With DFT (r2SCAN), we obtain for intermetallic Y₄Sc in I4/mmm, #139 a plasma energy of 2.73 eV, an RMS Fermi velocity of 3.02 ×10⁵ m/s, a ρ·λ of 21.1 ×10⁻¹⁶ Ω m², a ħω_p,min of 1.24 eV, a largest intraband plasma frequency of 3.22 eV and a ρλ product along the best axis of 15.1 ×10⁻¹⁶ Ω m².